First-principles data

formula; case; theory; remark; result
amorphous In-Ga oxide (In:Ga = 1:2); "Ga atom (bonded to 4 O; 3.43 Å from the defect) at an O vacancy (charge 0; the missing O was bonded to 1 In and 2 Ga; nearest metals Ga at 1.4 Å, Ga at 2.0 Å, In at 2.1 Å, Ga at 3.4 Å and Ga at 3.4 Å)"; LAK on r²SCAN geometries; "such values missed their lab check; a learned potential made the glass"; NQCC C_Q for Ga-71 -16.7 MHz
amorphous Ga2O3; Ga atom (bonded to 5 O at 1.86 to 2.24 Å), defect-free, quenched sample 4; r²SCAN with semicore states; "such values missed their lab check; a learned potential made the glass"; NQCC C_Q for Ga-71 -19.4 MHz
melt-quenched amorphous InGaZnO4 (quench rate 3 K/ps); Ga atom (bonded to 4 O at 1.81 to 1.88 Å), no defects, quench #1; HSE06 on r²SCAN geometries; "such values missed their lab check; a learned potential made the glass"; NQCC C_Q for Ga-71 -13.1 MHz
amorphous multicomponent oxide with In, Ga and Zn cations in a mole ratio of 4:2:3; Ga atom (bonded to 5 O at 1.83 to 2.06 Å), no defects, quench #3; HSE06 on r²SCAN geometries; "such values missed their lab check; a learned potential made the glass"; NQCC C_Q for Ga-71 -19.2 MHz
amorphous multicomponent oxide with In, Ga and Zn cations in a mole ratio of 1:1:2; "Ga atom (bonded to 4 O; 2.70 Å from the defect) at an O vacancy holding two H (charge 0; as two H on metals; the missing O was bonded to 1 In, 1 Ga and 2 Zn; nearest metals In at 1.9 Å, Zn at 2.4 Å, Zn at 2.4 Å, Ga at 2.7 Å and Zn at 3.4 Å)"; DFT-r2SCAN; "such values missed their lab check; a learned potential made the glass; includes a lasting rearrangement of the glass"; "NQCC C_Q for Ga-71 22.1 MHz; EFG asymmetry parameter η 0.55"
amorphous multicomponent oxide with In, Ga and Zn cations in a mole ratio of 1:2:1; "Ga atom (bonded to 5 O; to 4 O without the defect; 2.59 Å from the defect) at interstitial H (charge -1; as a hydroxyl; nearest metals Ga at 2.3 Å, In at 2.4 Å, Ga at 2.6 Å, Zn at 2.6 Å and In at 2.6 Å)"; HSE06 on r²SCAN geometries; "such values missed their lab check; a learned potential made the glass; metals trap two of the electrons, and in HSE06 such forms are almost never as stable as charge +1; includes a lasting rearrangement of the glass"; NQCC C_Q for Ga-71 12.1 MHz
amorphous multicomponent oxide with In, Ga and Zn cations in a mole ratio of 1:3:2; "Ga atom (bonded to 4 O; 3.47 Å from the defect) at interstitial H (charge -1; as a hydroxyl; nearest metals Zn at 2.4 Å, Zn at 2.5 Å, Zn at 2.8 Å, In at 2.9 Å and Ga at 2.9 Å)"; DFT-r2SCAN; "such values missed their lab check; a learned potential made the glass; metals trap two of the electrons, and in HSE06 such forms are almost never as stable as charge +1"; "NQCC C_Q for Ga-71 -20.1 MHz; EFG asymmetry parameter η 0.61"
amorphous multicomponent oxide with In, Ga and Zn cations in a mole ratio of 1:4:1; "Ga atom (bonded to 5 O; 2.78 Å from the defect) at an O vacancy holding two H (charge 0; as two H on metals; the missing O was bonded to 3 Ga; nearest metals Ga at 1.8 Å, Ga at 2.0 Å, Ga at 2.4 Å, Ga at 2.8 Å and Zn at 3.2 Å)"; HSE06 on r²SCAN geometries; "such values missed their lab check; a learned potential made the glass; the sign means little, as η is near 1"; NQCC C_Q for Ga-71 9.6 MHz
amorphous Ga-Zn oxide (Ga:Zn = 2:1); "Ga atom (bonded to 4 O; 3.57 Å from the defect) at an O vacancy (charge 0; the missing O was bonded to 3 Ga; nearest metals Ga at 1.4 Å, Ga at 1.6 Å, Ga at 2.3 Å, Ga at 3.4 Å and Zn at 3.4 Å)"; DFT-r2SCAN; "such values missed their lab check; a learned potential made the glass"; "NQCC C_Q for Ga-71 -10.3 MHz; EFG asymmetry parameter η 0.20"
amorphous multicomponent oxide with In, Ga and Zn cations in a mole ratio of 2:1:2; "Ga atom (bonded to 6 O; 3.96 Å from the defect) at an O vacancy (charge 0; the missing O was bonded to 1 In and 2 Ga; nearest metals Ga at 1.2 Å, In at 1.9 Å, Ga at 2.1 Å, Ga at 3.3 Å and Zn at 3.4 Å)"; LAK on r²SCAN geometries; "such values missed their lab check; a learned potential made the glass; it may ionize in a larger cell"; NQCC C_Q for Ga-71 12.4 MHz
amorphous indium-gallium oxide (3:1 In:Ga); Ga atom (bonded to 5 O at 1.86 to 2.04 Å), no defects, quench #1; HSE06 on r²SCAN geometries; "such values missed their lab check; a learned potential made the glass"; NQCC C_Q for Ga-71 10.6 MHz
amorphous multicomponent oxide with In, Ga and Zn cations in a mole ratio of 2:2:1; "Ga atom (bonded to 4 O; 2.38 Å from the defect) at interstitial H (charge +1; as a hydroxyl; nearest metals Ga at 2.4 Å, In at 2.5 Å, Ga at 2.5 Å, Zn at 2.6 Å and Ga at 2.9 Å)"; DFT-r2SCAN; "such values missed their lab check; a learned potential made the glass"; "NQCC C_Q for Ga-71 -11.1 MHz; EFG asymmetry parameter η 0.48"